compound	symmetry	case	functional	remark	result
α-aluminum(III) oxide	R-3c, #167	point defect Ge_Al, μ_tot(q = -2) = 1 μB, μ_tot(q = -3) = 0 μB	DFT-HSE06	one charge is never the lowest (negative U); such barriers missed their lab check, and real ones can be far lower	classical activation energy for electron capture at charge -2, from the CC diagram 0.32 eV; electron capture barrier from Marcus theory (initial charge state -2) 0.25 eV
antiferrodistortive strontium titanium trioxide	-	point defect Ir_Ti, μ_tot(q = +2) = 3 μB, μ_tot(q = +1) = 2 μB	DFT-r2SCAN	the carrier changes its orbital on the way; depends on the cell's size; may include a distortion of the host itself; from an extrapolated curve; such barriers missed their lab check, and real ones can be far lower	classical activation energy for electron capture at charge +2, from the CC diagram 0.15 eV; classical thermal barrier for hole capture from the 1D configuration-coordinate model, starting charge state +1 0.01 eV
beta-gallium sesquioxide	-	(Al_Ga–V_O) defect complex, mean bond lengths 2.00 Å to the 6 O neighbours of the Ga site and 1.87 Å to the 3 Ga neighbours of the O site, net magnetization 1 μB at charge +1 and 0 μB at charge 0, metastable configuration of charge +1	DFT-HSE06	one charge is never the lowest (negative U); the pair isn't bound at some charges; the host also self-traps holes; such barriers missed their lab check, and real ones can be far lower	classical thermal barrier for hole capture from the 1D configuration-coordinate model, starting charge state 0 0.16 eV; Marcus activation energy for hole capture by the defect in charge state 0 0.09 eV
bixbyite Y₂O₃	-	Mn dopant on an Y site, 6-coordinate Y site, mean Y–O bond length 2.28 Å, spin-only moments 3 μB (charge +1) and 4 μB (charge 0)	HISS	from an extrapolated curve; such barriers missed their lab check, and real ones can be far lower	classical activation energy for electron capture at charge +1, from the CC diagram 1.12 eV
4H-carborundum	P6_3mc, #186	(Cl_C–V_Si) defect complex, hexagonal Si site plus cubic (k) C site, M(q = +2) = 1 μ_B, M(q = +1) = 2 μ_B	HISS	the spin is unsure; may be a broken-symmetry spin state; such barriers missed their lab check, and real ones can be far lower	classical thermal barrier for hole capture from the 1D configuration-coordinate model, starting charge state +1 0.39 eV; Marcus activation energy for hole capture by the defect in charge state +1 0.51 eV
indium gallium zinc oxide	P2/m, #10	(N_O–Sn_In) defect complex, cation-ordered model, In site with 6 nearest-neighbour O averaging 2.19 Å, O site with 1 Ga and 3 In nearest neighbours averaging 2.15 Å, net spin moment 1 μB for charge +3 and 2 μB for charge +2, metastable structure for charge +2	DD-r2SCAN	it has rearranged away from the named sites; one charge is never the lowest (negative U); the pair isn't bound at some charges; one vibration describes it poorly; from an extrapolated curve; such barriers missed their lab check, and real ones can be far lower	classical activation energy for electron capture at charge +3, from the CC diagram 0.07 eV; electron capture barrier from Marcus theory (initial charge state +3) 0.06 eV; Marcus activation energy for hole capture by the defect in charge state +2 0.72 eV
monoclinic zirconium(IV) oxide	P2_1/c, #14	point defect Pd_Zr, μ_tot(q = -2) = 0 μB, μ_tot(q = -3) = 1 μB	DFT-HSE06	such barriers missed their lab check, and real ones can be far lower	classical activation energy for electron capture at charge -2, from the CC diagram 0.01 eV; electron capture barrier from Marcus theory (initial charge state -2) 0.01 eV
quartz (silicon(IV) oxide)	P3_221, #154	(V_O–V_O) defect complex, μ_tot(q = +2) = 0 μB, μ_tot(q = +1) = 1 μB	DFT-HSE06	one charge is never the lowest (negative U); an unsure charge correction; the carrier changes its orbital on the way; such barriers missed their lab check, and real ones can be far lower	classical thermal barrier for hole capture from the 1D configuration-coordinate model, starting charge state +1 0.90 eV; Marcus activation energy for hole capture by the defect in charge state +1 0.51 eV
m-hafnium(IV) oxide	-	(Si_Hf–V_O) defect complex, O site with 3 Hf ligands, mean bond length 2.08 Å, net spin moment 1 μB when the charge is -1 and 0 μB when it is -2	DFT-r2SCAN	such barriers missed their lab check, and real ones can be far lower	classical activation energy for electron capture at charge -1, from the CC diagram 0.12 eV; electron capture barrier from Marcus theory (initial charge state -1) 0.12 eV
wurtzite ZnO	P63mc	Ru on Zn's site, net spin 4 μB at charge +2 and 5 μB at charge +1, in a metastable form at charge +2	HISS	a lower electronic state was found; one vibration describes it poorly; such barriers missed their lab check, and real ones can be far lower	classical activation energy for electron capture at charge +2, from the CC diagram 0.00 eV; electron capture barrier from Marcus theory (initial charge state +2) 0.00 eV; classical thermal barrier for hole capture from the 1D configuration-coordinate model, starting charge state +1 0.15 eV; Marcus activation energy for hole capture by the defect in charge state +1 0.06 eV
β-trisilicon tetranitride	-	(V_N–V_Si) defect complex, N sublattice position coordinated by 3 Si atoms, mean separation 1.74 Å, total spin magnetization 0 μB (charge state -1), 1 μB (charge state -2), metastable state of the -2 defect	DFT-HSE06	a lower electronic state was found; one charge is never the lowest (negative U); the carrier moves to other atoms on the way, and a lower barrier may exist; one vibration describes it poorly; such barriers missed their lab check, and real ones can be far lower	classical activation energy for electron capture at charge -1, from the CC diagram 0.00 eV; electron capture barrier from Marcus theory (initial charge state -1) 0.01 eV
HfZrO4	Pc	Au on Hf's site, net spin 1 μB at charge 0 and 0 μB at charge -1	DFT-r2SCAN	the host also self-traps holes; such barriers missed their lab check, and real ones can be far lower	classical thermal barrier for hole capture from the 1D configuration-coordinate model, starting charge state -1 0.00 eV; Marcus activation energy for hole capture by the defect in charge state -1 0.00 eV
zinc-blende SiGe	F-43m	vacancy of Ge next to a vacancy of Ge, an ordered alloy, net spin 1 μB at charge -1 and 0 μB at charge -2	DFT-r2SCAN	the same atoms are lower as another defect; from an extrapolated curve; such barriers missed their lab check, and real ones can be far lower	classical activation energy for electron capture at charge -1, from the CC diagram 0.03 eV
cubic gallium monophosphide	-	point defect Cu_Ga, μ_tot(q = 0) = 2 μB, μ_tot(q = -1) = 1 μB	DFT-HSE06	the carrier changes its orbital on the way; from an extrapolated curve; such barriers missed their lab check, and real ones can be far lower	classical thermal barrier for hole capture from the 1D configuration-coordinate model, starting charge state -1 0.14 eV
quartz-type germanium(IV) oxide	-	point defect Mg_Ge, spin magnetic moments of 4 and 3 μB in charge states +2 and +1, respectively, metastable in charge state +1	DFT-r2SCAN	it has rearranged away from the named sites; the same atoms are lower as another defect; the spin is unsure; a real capture probably passes through an excited state; one charge would lose its carrier to a band; one vibration describes it poorly; from an extrapolated curve; such barriers missed their lab check, and real ones can be far lower	classical thermal barrier for hole capture from the 1D configuration-coordinate model, starting charge state +1 0.67 eV; Marcus activation energy for hole capture by the defect in charge state +1 0.40 eV
hexagonal lanthanum sesquioxide	P-3m1, #164	point defect Ge_La, spin magnetic moments of 1 and 0 μB in charge states 0 and -1, respectively, metastable in charge state 0	HISS	one charge is never the lowest (negative U); such barriers missed their lab check, and real ones can be far lower	classical activation energy for electron capture at charge 0, from the CC diagram 0.41 eV; electron capture barrier from Marcus theory (initial charge state 0) 0.40 eV